Simulation summary

crystal, symmetry, method, mean electron effective mass [m_e]
LiHg2GaTe4, No. 121, PBEsol, 0.06